First-principles data

Formula & Space group & System & Functional & Remark & Result \\
\hline
copper(II) oxide & #131 & - & N12 & - & mean density of states in a window of roughly ±0.4 eV centred on E_F 0.580 states/eV per atom \\
HfGe2 & P6222 & (0001) surface, 16.3 Å film & DFT (LDA) & doubtful & mean density of states in a window of roughly ±0.2 eV centred on E_F 0.474 states/eV per atom \\
Co4GaSe8 & I-4m2 & S substituting for Se (4-fold site), 1 in 16 & DFT-r2SCAN & - & length of lattice vector a 7.071 Å; cell length c 10.02 Å; average bond length at the dopant site (4 nearest neighbors) 2.334 Å; change in cell volume per atom -1.339 % \\
Ag2SiSTe2 & #36 & - & DFT-r2SCAN & - & volume 26.9 Å^3/atom \\
(001) Pd2AuCu2 surface & #12 & 12.9 Å film & r2SCAN+SOC & doubtful & mean density of states in a window of roughly ±0.2 eV centred on E_F 0.317 states/eV per atom \\
Zn6S5Se & #5 & Se_S× defect (site 3 of 3), 36-atom cell, from the pure elements & DFT (LDA) & doubtful: it includes the strain energy of another functional's geometry & energy of formation 0.38 eV \\
(001) Y3Cu2Zn4 surface & #12 & 15.1 Å film & DFT-PBEsol & - & E_surf 1.08 J/m2 \\
tungsten semicarbide & - & (11-20) surface slab, about 10 Å thick & DFT-PBEsol & - & mean density of states in a window of roughly ±0.2 eV centred on E_F 0.619 states/eV per atom \\
(100) ZrTi2In5 surface & #139 & 4.3 Å film & DFT (LDA) & - & electron work function 4.21 eV \\
PtTeCl2 & #11 & Br_Cl defect (1-fold site), 1 in 16 & DFT-HSE06 & - & theoretical width of the largest electronic gap close to E_F 2.141 eV; theoretical HOMO-LUMO energy gap ΔE_HL 2.141 eV \\
(110) V5Cr4Zn surface & #123 & 6.2 Å film & HISS & doubtful: it includes the strain energy of another functional's geometry & E_surf 3.15 J/m2 \\
FeCo2Ni2 & I4mm & Ru substituting for Co (next to 8 Co and 4 Fe), 1 in 18 & DFT-PBEsol & - & mean density of states in a window of roughly ±0.4 eV centred on E_F 1.208 states/eV per atom; spin polarisation of the electronic states near the Fermi level -33.45 %; total spin magnetic moment of the cell 59.14 Bohr magnetons; maximum local spin moment 2.523 Bohr magnetons \\
Sr2CoPtN & #123 & Sr_Pt× defect, 30-atom cell, from the pure elements & MACE-MPA-0 (machine-learned potential) & - & energy of formation 2.29 eV \\
(10-10) Sc2Hf3N4 surface & #164 & 5.5 Å film & DFT-PBEsol & - & electron work function 3.69 eV \\
HfZr2TiO8 & #12 & Ti_Zr× defect, 36-atom cell & DFT-HSE06 & - & theoretical width of the largest electronic gap close to E_F 4.222 eV; theoretical HOMO-LUMO energy gap ΔE_HL 4.222 eV \\
AgBSe2 & #122 & - & DFT-r2SCAN & - & volume 19.1 Å^3/atom \\
HgZnSe2 & #122 & In_Hg defect, 1 in 10 & optB88-vdW & doubtful: it includes the strain energy of another functional's geometry & substitution energy E_sub -0.48 eV \\
(11-20) ZnGa4As4S surface & #160 & 6.0 Å film & mBEEF & - & theoretical VBM–CBM gap 0.81 eV \\
(001) Fe2IrRh6 surface & #12 & 6.4 Å film & DFT-PBEsol & doubtful & magnetization M 0.60 μB/atom \\
Ti6CoNi5 & C2/m & - & MACE-MPA-0 (machine-learned potential) & - & heat of formation -0.35 eV atom⁻¹ \\
Hf3Ti3Ni4Zn2 & #139 & - & GAM & doubtful: it includes the strain energy of another functional's geometry & heat of formation -0.19 eV atom⁻¹ \\
(001) Ce2Ni2Sn surface & #71 & 3.9 Å film & DFT-PBEsol & - & E_surf 1.31 J/m2 \\
Sc2BiS & R-3m & (11-20) surface, 3.8 Å film & DFT-PBEsol & - & electron work function 3.73 eV \\
Ta5VPt2 & #115 & - & DFT-r2SCAN & - & heat of formation -0.45 eV atom⁻¹ \\